[PBEsol on r2SCAN+rVV10 geometries] wurtzite Al₀.₈₃₃Mg₀.₀₈₃Hf₀.₀₈₃N, 180° domain wall, (112̄0) wall plane, a-plane (armchair) inversion domain boundary, one random occupation of 240 lattice sites (remark: not checked against measurements): areal energy density of the domain wall = 258 mJ/m², mean barrier for uniform one-step translation of the domain wall without kinks or nuclei = 213 mJ/m²